elementary step CH3CH(CH3)OH* → CH3C(CH3)OH* + H* on Mo(110) precovered with 2.3 cyclopentadienyl groups per nm², 1.75 nm² surface supercell / rev-vdW-DF2 (remark: this method missed its lab check on clean surfaces' barriers; any barrier to entering the layer is left out) / energy of the activated complex relative to the reactant in the gas phase 0.13 eV
Ru(acac)3* → Ru(CH3C(O)CHC(CH2)O)(acac)2* + H* on CO-modified Ru(0001) (CO coverage 5.7 nm⁻²), 1.59 nm² cell, acac: acetylacetonate / r2SCAN+rVV10//rev-vdW-DF2 (remark: the same calculation in rev-vdW-DF2 missed its lab check on clean surfaces' barriers; any barrier to entering the layer is left out) / energy of the activated complex relative to the reactant in the gas phase -3.38 eV
splitting of an adsorbed O2 molecule into 2 O adatoms on Cl-precovered Rh(211), Cl coverage 5.6 nm⁻², 1.07 nm² surface supercell / r2SCAN+rVV10//rev-vdW-DF2 (remark: the same calculation in rev-vdW-DF2 missed its lab check on clean surfaces' barriers; any barrier to entering the layer is left out; the saddle is mainly another motion than the bond's breaking; the slab's lower magnetic state isn't used) / energy of the activated complex relative to the reactant in the gas phase -1.01 eV
decomposition Al(N(CH3)2)3(a) → Al(N(CH3)2)2(a) + N(CH3)2(a) on pre-covered Al-terminated RuAl(100), 16.1 O nm⁻², 1.61 nm² surface supercell / r2SCAN+rVV10//rev-vdW-DF2 (remark: the same calculation in rev-vdW-DF2 missed its lab check on clean surfaces' barriers; the surface itself rearranges; counts from the reactant's rearranged layer; the top may be too high, as its layer is in a higher form than the reactant's; may include a further rebuilding of the surface; any barrier to entering the layer is left out; only an estimate, as no saddle converged) / energy of the activated complex relative to the reactant in the gas phase -1.90 eV
reaction Ir(EtCp)(cod)* → Ir(cyclo[C(CH2CH2)CHCHCHCH])(cod)* + H* on Ir(100), cod: 1,5-cyclooctadiene / RPBE//rev-vdW-DF2 / energy of the activated complex relative to the reactant in the gas phase 0.97 eV
NbF5* → NbF4* + F* over Si-terminated NbSi2(10-12) in the presence of 6.5 CH3 per nm², 1.53 nm² surface supercell / optB88-vdW//rev-vdW-DF2 (remark: the same calculation in rev-vdW-DF2 missed its lab check on clean surfaces' barriers; the surface itself rearranges; the layer rearranges into a higher form than its reference, and a lower one may exist; may include a further rebuilding of the surface; only an estimate, as no saddle converged) / energy of the activated complex relative to the reactant in the gas phase 0.36 eV
reaction H2* → 2 H* on Si-terminated tetragonal WSi2(112) precovered with 12.1 O per nm², 1.24 nm² surface supercell / RPBE//rev-vdW-DF2 (remark: the barrier may be too high, as the path starts above the reactants' lowest state; the surface itself rearranges; the layer rearranges into a higher form than its reference, and a lower one may exist; may include a further rebuilding of the surface) / energy of the activated complex relative to the reactant in the gas phase 1.09 eV / change in transition-state energy from the clean surface, with both energies relative to the gas 0.34 eV
reaction Al(N(CH3)2)3* → Al(N(CH3)2)2* + N(CH3)2* on Al/Ni-terminated NiAl(110) precovered with 1.2 iPr-dad per nm², 1.64 nm² cell, iPr-dad: 1,4-diisopropyl-1,4-diazabutadiene / optB88-vdW//rev-vdW-DF2 (remark: the same calculation in rev-vdW-DF2 missed its lab check on clean surfaces' barriers; any barrier to entering the layer is left out) / energy of the activated complex relative to the reactant in the gas phase -1.32 eV
reaction Sc(Me-amd)Cp2* → ScCp2* + Me-amd* on Al/Sc-terminated Al3Sc(111) precovered with 10.3 Sc per nm², 2.03 nm² cell, Me-amd: N,N'-dimethylacetamidinate / RPBE//rev-vdW-DF2 (remark: the barrier may be far too high, as the path may not begin at the reactant's lowest pose) / energy of the activated complex relative to the reactant in the gas phase 0.09 eV
surface reaction Ti(CH3)Cl3(ad) → Ti(CH2)Cl3(ad) + H(ad) on the Si termination of C54-TiSi2(111) in the presence of 10.3 preadsorbed Cl atoms per nm², 1.36 nm² surface supercell / RPBE//rev-vdW-DF2 (remark: the layer has a lower arrangement that the search missed; the surface itself rearranges; counts from the reactant's rearranged layer; the top may be too high, as its layer is in a higher form than the reactant's; may include a further rebuilding of the surface) / energy of the activated complex relative to the reactant in the gas phase 2.84 eV
the reaction Ni(tmeda)Cl2* → NiCl2* + tmeda* on Ni/Si-terminated NiSi(111) precovered with 2.6 N(CH3)2 per nm², 1.54 nm² cell, tmeda: tetramethylethylenediamine / optB88-vdW//rev-vdW-DF2 (remark: the same calculation in rev-vdW-DF2 missed its lab check on clean surfaces' barriers; the path may rise further; any barrier to entering the layer is left out; only an estimate, as no saddle converged) / energy of the activated complex relative to the reactant in the gas phase -0.99 eV
Si2H6(ad) → SiH3SiH2(ad) + H(ad) on Co/Si-terminated CoSi(100) precovered with 8.5 × 10¹⁴ Cl atoms/cm², 1.17 nm² surface supercell / r2SCAN+rVV10//rev-vdW-DF2 (remark: the same calculation in rev-vdW-DF2 missed its lab check on clean surfaces' barriers; the layer rearranges into a higher form than its reference, and a lower one may exist; the slab's lower magnetic state isn't used) / energy of the activated complex relative to the reactant in the gas phase 0.66 eV
SiClI3* → SiClI2* + I* on Si-terminated HfSi(210) (b < c < a) / r2SCAN+rVV10//rev-vdW-DF2 (remark: the same calculation in rev-vdW-DF2 missed its lab check; it probably has a faster way to split) / energy of the activated complex relative to the reactant in the gas phase -2.83 eV
reaction Ti(N(CH3)2)2Cl2* → Ti(CH3NCH2)(N(CH3)2)Cl2* + H* on Al-terminated γ-TiAl(110) precovered with 3.7 CH3CH(CH2)CH3 per nm², 1.37 nm² surface supercell / rev-vdW-DF2 (remark: this method missed its lab check on clean surfaces' barriers; the barrier may be too high, as the path starts above the reactants' lowest state; the surface itself rearranges; the layer rearranges into a higher form than its reference, and a lower one may exist; may include a further rebuilding of the surface) / energy of the activated complex relative to the reactant in the gas phase 1.53 eV